Computed values

1. an O vacancy with added Cl near the interface of amorphous ZrO2 on amorphous Al2O3, 0.1 Å into the amorphous Al2O3 from interface 1: TASK (remark: one site in one model; shallow levels aren't counted) stable charge with the Fermi level at the VBM of amorphous ZrO2 1 e, stable charge with the Fermi level at the CBM of amorphous ZrO2 0.00 e